Simulation summary

Formula; Symmetry; Case; Theory; Largest paramagnetic-state d-shell local moment at long times [μ_B]; Largest unscreened (instantaneous) d-shell local moment [μ_B]
Sr3Cu2Fe2As4; P-3m1; neutral Cu vacancy, 33-atom cell; PBEsol+DMFT; 2.593; 2.797